First-principles data

r2SCAN+rVV10 predicts that the reaction O-Hf(NEtMe)3* + H2O → O-Hf(NEtMe)2(OH)* + HNEtMe (co-reactant's ligand exchange; following O-H* + Hf(NEtMe)4 → O-Hf(NEtMe)3* + HNEtMe; the grafted Hf is bonded to one O and one OH of the surface) on low-cristobalite SiO₂(101) with 4.9 single silanol groups per square nanometre (1.63 nm² cell) has a ZPE contribution to the adsorption energy of the precursor state before reaction of 0.12 eV and a difference in zero-point energy between the separated products and the separated reactants (products minus reactants) of 0.11 eV.
PBEsol ΔSCF on r2SCAN+rVV10 geometries gives a Cl atom (bonded to Hf of the surface) of reacted Si(nPr)Cl3 (split into C3H7Cl2Si (on O) and Cl (on Hf)) on amorphous HfO₂ surface with OH at an areal density of 6.7 nm⁻² (coverage 0.84 per nm²) (remark: not checked against measurements; one small patch, and a learned potential made the glass; other products may be lower) a core-level Cl 2p3/2 binding-energy shift (relative to Cl bonded to Si in gaseous Si(nPr)Cl3) of -3.33 eV.
LAK on r2SCAN geometries predicts that an O atom (neighbours Ga at 1.86 Å (which has 4 O), Zn at 1.97 Å (3 O), In at 2.06 Å (5 O); 2.23 Å from the defect) at an O vacancy (charge 0; the missing O was bonded to 2 Ga and 1 Zn; nearest metals In at 2.1 Å, Zn at 2.1 Å, Ga at 2.2 Å, Ga at 2.9 Å and In at 3.2 Å) in amorphous InGaZnO4 (remark: such values missed their lab check; a learned potential made the glass) has a C_Q (e²qQ/h) of ¹⁷O of 5.23 MHz and a η (EFG) of 0.36.
r2SCAN+rVV10 predicts that a C atom (bonded to O and 2 C, and to Si of the surface) of intact adsorbed acetone on bare (100)-oriented silicon surface with asymmetric dimers in a primitive (2×2) pattern (coverage 0.85 per nm²) has a d_C-O of 1.47 Å, a C–C bond length of 1.51 Å, a C(adsorbate)-Si(surface) bond distance of 1.99 Å and a z − z(top heavy atom of the adsorbate-free surface) of 1.5 Å.
harmonic transition-state theory on rev-vdW-DF2 predicts that the surface reaction CH₃CH_ads → CH₃C_ads + H_ads on single-crystal Mo(111) (remark: this method missed its lab check on barriers) has a log10 of the forward rate constant in s⁻¹ at 200 °C of 11.4, a log10 of the forward rate constant in s⁻¹ at 300 °C of 11.5, a log10 of the forward rate constant in s⁻¹ at 400 °C of 11.6 and a log₁₀(k_−1/s⁻¹), reverse step, per site with θ = 1 for each reacting adsorbate, T = 300 °C of 5.9.
r2SCAN-D4//ωB97X-D3(BJ) gives the gas-phase dissociative ionization e⁻ + BF3(thf) → BF3 + THF⁺ + 2 e⁻ (thf: tetrahydrofuran) (remark: not checked against measurements) an Eth (thermochemical, 0 K) of 9.66 eV.
optB88-vdW//r2SCAN+rVV10 gives Hf(NO3)4 adsorbed on a full inhibitor layer of acetic acid (bound by AcOH → C2H3O2* + ½ H2; 6.7 per nm²), less one molecule per cell, on clean Cu(111) surface (1.48 nm² cell) (remark: not checked against measurements) an energy change on adsorption of the intact molecule (negative if bound) of -0.95 eV.
optB88-vdW//r2SCAN+rVV10 gives the reaction CH3O3S* → CH3O2S* + O* at a full inhibitor layer of methanesulfonic acid (bound by MeSO3H → CH3SO3* + ½ H2; 5.7 per nm²) on clean Ru(0001) surface (1.57 nm² cell) (remark: r2SCAN+rVV10 missed its lab check on layers' densities and losses; the products may lie far above their lowest places) a reaction energy before product desorption of 1.12 eV.
B2GP-PLYP-D3(BJ)//ωB97X-D3(BJ) gives the gas-phase dissociative ionization e⁻ + Mo(NtBu)2(OH) → Mo(NtBu)2⁺ + OH + 2 e⁻ (remark: not checked against measurements; spin-contaminated) an Eth (thermochemical, 0 K) of 11.32 eV.